First-principles data

Ag2BeSnS4 (space group I-42m)
functional: r2SCAN+rVV10
lowest optical vibration at Γ: 49 cm⁻¹
highest vibration at Γ, with the longitudinal shift: 569 cm⁻¹
largest principal static permittivity: 9.83

Ti$_{2}$NbSn (space group P4$_{2}$/mmc)
functional: r²SCAN
volume: 18.3 Å³/atom

SrSi$_{2}$O$_{5}$ (space group C2/c)
functional: G0W0 from r2SCAN (with r2SCAN's spin-orbit coupling added)
theoretical least direct gap by G0W0 with spin-orbit coupling: 7.87 eV
theoretical excess of the least direct gap over the band gap by G0W0 with spin-orbit coupling: 0.00 eV

Li$_{4}$Co$_{3}$Sb$_{5}$O$_{16}$ (space group Cm)
functional: r2SCAN+rVV10, calibrated
isomer shift of ¹²¹Sb: 2.71 mm/s

Pd$_{5}$Te$_{7}$ (space group C2/m)
functional: r²SCAN
ratio of the second-greatest to the greatest of the three principal plasma energies: 0.96
share of sunlight that a flat surface absorbs: 31 %
transmittance of daylight through a film 10 nm thick: 26 %
plasmonic quality −ε1/ε2 at 532 nm: 0.79
reflectance at 532 nm: 67 %
contrast of the reflectance between polarisations at 532 nm: 1 points

Sr2GeSe4 (space group Ama2)
functional: r2SCAN+rVV10
formation energy: -1.51 eV/atom

stannite Cu2ZnSiTe4 (space group I-42m), temperature: 300, grain: 1, mass of: Te, mass: 31.0
functional: Boltzmann equation in r2SCAN, with Te's mass set to 31
share of the lattice thermal conductivity that is tunnelling between modes at 300 K by the Boltzmann equation in r2SCAN, with one element's mass changed: 1.11 %
share of the heat-carrying phonons' scattering that is by four-phonon collisions at 300 K by the Boltzmann equation in r2SCAN, with one element's mass changed: 17.1 %
free path beyond which half of the heat is carried at 300 K by the Boltzmann equation in r2SCAN, with one element's mass changed: 237.3 nm
lattice thermal conductivity along a at 300 K by the Boltzmann equation in r2SCAN, with one element's mass changed: 10.87 W/(m K)
lattice thermal conductivity along b at 300 K by the Boltzmann equation in r2SCAN, with one element's mass changed: 10.87 W/(m K)
lattice thermal conductivity along c at 300 K by the Boltzmann equation in r2SCAN, with one element's mass changed: 8.87 W/(m K)

SrLaIr (space group P21/m)
functional: r²SCAN
magnetic moment: 0.00 μB/atom

Rb2Ag2SnTe4 (space group Fmm2)
functional: r2SCAN+rVV10
density: 5.64 g/cm³
energy above competing phases: -4 meV/atom
cohesive energy: 2.99 eV/atom

Ag$_{2}$CuAsSe$_{4}$ (space group I$\bar{4}$)
functional: r2SCAN+rVV10
volume: 23.9 Å³/atom

delta-MoN (space group P63mc), (10-10) surface
functional: r²SCAN
surface energy: 2.30 J/m2

SrIrO4 (space group C2/c)
functional: r2SCAN with the gap of HSE06, with independent particles
film's extinction coefficient k at 193 nm: 0.55
film's refractive index n at 193 nm: 2.04

Cu$_{2}$SiTe$_{2}$Se (space group Cmc2$_{1}$)
functional: r²SCAN
lattice thermal conductivity along a at 300 K by the Boltzmann equation in r2SCAN: 4.92 W/(m K)
lattice thermal conductivity along b at 300 K by the Boltzmann equation in r2SCAN: 4.79 W/(m K)
lattice thermal conductivity along c at 300 K by the Boltzmann equation in r2SCAN: 5.14 W/(m K)
free path beyond which half of the heat is carried at 300 K by the Boltzmann equation in r2SCAN: 120.5 nm
mean lattice thermal conductivity with one isotope of each element at 300 K by the Boltzmann equation in r2SCAN: 5.03 W/(m K)
share of the heat-carrying phonons' scattering that is by four-phonon collisions in r2SCAN at 300 K: 13.02 %

sulvanite Cu3NbSe4 (space group P-43m)
functional: r²SCAN
lattice thermal conductivity in its best direction at 300 K by the Boltzmann equation in r2SCAN: 5.61 W/(m K)

ScV$_{2}$O$_{6}$ (space group Cm), temperature: 100
functional: r2SCAN+U
share of the heat-carrying phonons' scattering that is by four-phonon collisions at 100 K by the Boltzmann equation in r2SCAN+U: 4.8 %
free path beyond which half of the heat is carried at 100 K by the Boltzmann equation in r2SCAN+U: 60.9 nm

CsDyZnTe$_{3}$ (space group Cmcm)
functional: r²SCAN
shear modulus: 13 GPa
Young's modulus: 31 GPa